Calculated properties

Crystal  Symmetry  Functional  Remark  Net moment [μB/atom]
WReB  Fmmm  r2SCAN  -  0.0
Dy3GaS6  Cmc21  r2SCAN  4f moments left out  0.0
Sc2RuIr  Fm-3m  r2SCAN  -  0.0
Mg2Pt2Al5B  P4/mbm  r2SCAN  -  0.0
NbS  P-6m2  r2SCAN  -  0.0
Na8PdBi7Sb2  Pm  r2SCAN+rVV10  -  0.0
scheelite-type PbWO4  I41/a  r2SCAN+rVV10  -  0.0
Li3IrH  P-6m2  r2SCAN  -  0.0
CaPd7H2  Fm-3m  r2SCAN  -  0.0
ScTi2NbB4  Pmm2  r2SCAN  the magnetic order is undecided  0.2
Cs3SrCl5  Cm  PBEsol  -  0.0
CsLuSn2O6  Cmcm  r2SCAN  -  0.0
LaZrN2  R-3m  r2SCAN+rVV10  -  0.0
BaIrF  R-3m  r2SCAN+rVV10  the magnetic order is undecided  0.1
NaZn4Al  P-6m2  r2SCAN  -  0.0
Mg6HfAlB4  P-6m2  r2SCAN  -  0.0